Computed values

O4SiZn2 phase III (biaxial ε∥ = -1%, (010) plane) was studied in r2SCAN meta-GGA, where its maximum first-shell O–neighbour separation r_max equals 1.632 Å and its out-of-plane strain normal to (010) equals 0.929 %.